First-principles data

At the r²SCAN level, NaSr5Tl6(001) surface in Immm shows a surface energy of 0.52 J m-2.
According to r²SCAN, beta-Gd2B4O9(010) surface has a surface energy of 0.93 J m-2.
At the r²SCAN+rVV10 level, K2Cu2SnTe4(010) surface in Fmm2 shows a surface energy of 0.33 J m-2.
At the r²SCAN level, NaCaLuF6(013) surface in Imm2 shows a surface energy of 0.54 J m-2.
According to r²SCAN+U, Li3FeO3(001) surface in Pnma has a surface energy of 0.91 J m-2.
At the r²SCAN+U level, CuMnO2(100) surface in C2/m shows a surface energy of 0.43 J m-2.
At the r²SCAN level, Ca3Pd2Ga9(130) surface in Immm shows a surface energy of 1.04 J m-2.
At the r²SCAN level, the (010) surface of ZrNb2C2 in Immm shows a surface energy of 2.15 J m-2.
According to GGA-PBEsol, NiAs-type vanadium monophosphide(10-11) surface in P63/mmc has a surface energy of 2.35 J m-2.
At the r²SCAN level, the (11-1) surface of BiMg4Al3Cr4S16 in P2/m shows a surface energy of 0.69 J m-2.
At the r²SCAN level, NbCuGa(013) surface in Amm2 shows a surface energy of 2.02 J m-2.
According to r²SCAN, the (100) surface of Gd15Cu16SbO48 in Cm has a surface energy of 1.30 J m-2.
According to r²SCAN+rVV10, EuZn2Sn2(101) surface in P4/nmm has a surface energy of 0.82 J m-2.
According to r²SCAN, V4Pt2CN(10-10) surface in P-3m1 has a surface energy of 2.14 J m-2.
At the r²SCAN level, the (101) surface of NaAcS2 in I41/amd shows a surface energy of 0.49 J m-2.
At the rev-vdW-DF2 level, titanium tritelluride(10-3) surface in P21/m (remark: perhaps lowered by a distortion) shows a surface energy of 0.29 J m-2.
At the r²SCAN level, Ta2Nb3B6(101) surface in Cmmm shows a surface energy of 3.08 J m-2.
At the r²SCAN level, the (001) surface of Nb3Be3Ga2 in Cmcm shows a surface energy of 2.26 J m-2.
According to r²SCAN, ordered Hg0.5Zn0.5S(10-14) surface in R3m has a surface energy of 0.38 J m-2.
According to r²SCAN, the (21-30) surface of YSi2 in P6/mmm has a surface energy of 0.64 J m-2.
At the r²SCAN+rVV10 level, ZnAl4S7(010) surface in Pmn21 shows a surface energy of 0.47 J m-2.
At the r²SCAN level, the (011) surface of ZrMoN2 in Pnma shows a surface energy of 2.14 J m-2.
At the r²SCAN level, Ag2CdGeS4(230) surface in Pmn21 (remark: perhaps lowered by a distortion) shows a surface energy of 0.30 J m-2.
At the LDA level, SrLaNi8B2(10-12) surface in P6/mmm (spin-unpolarized) shows a surface energy of 2.07 J m-2.